{"formula": "bare (100)-oriented silicon surface with asymmetric dimers in a primitive (2×2) pattern", "case": "surface Si atom (bonded to 3 Si, and to S of the adsorbate; 0.3 Å below the adsorbate-free surface's top heavy atom) beside reacted EtSH (split into C2H5S (on Si) and H (on Si)), coverage 0.85 per nm²", "xc": "r²SCAN on r²SCAN+rVV10 geometries", "remark": "other products may be lower", "Bader effective charge of silicon in the ground state [e]": 0.76, "final-state Bader charge of Si, including the core-hole charge [e]": -0.74}